Simulation summary

Task: estimate the r2SCAN meta-GGA result for an O atom (bonded to 3 In and 1 Zn; 2.83 Å from the defect) at interstitial H (charge -1; as H on metal; nearest metals In at 1.9 Å, In at 2.3 Å, Ga at 3.2 Å, In at 3.2 Å and In at 3.3 Å) in amorphous InGaZnO4 of low density (5.53 g/cm³) (remark: not checked against measurements; a learned potential made the glass; usually not the lowest form at this charge; without the cell's charged background, about 0.2 eV higher per unit of positive charge; with the core hole its sign may differ).
Answer: initial-state O 1s binding-energy shift (relative to its element's mean in the defect-free film) 0.42 eV and initial-state O 1s binding-energy shift (relative to the same atom without the defect) -0.04 eV

Task: estimate the r2SCAN+rVV10 result for the etch step (*O)2Si(CH3)2 + HF(g) + NH3(g) → (*O)2SiF(CH3) + CH4(g) + NH3(g) (HF replacing CH3, with NH3 as the proton's relay) on a-SiO2 with 4.1 Si-CH3 groups/nm² (cleavage of the 1.84 Å bond of the Si initially coordinated by O at 1.64 and 1.65 Å and C at 1.84 and 1.85 Å, cell area 1.45 nm²) (remark: this method missed its lab check on barriers; a higher saddle may lie on the way; may include the release of crowding strain; one patch of a glass that a learned potential made; one site of one small amorphous model).
Answer: activation barrier (from the adsorbed state) 1.41 eV, transition-state energy (relative to the separated reactants) 0.27 eV and reverse barrier (from the adsorbed products) 2.69 eV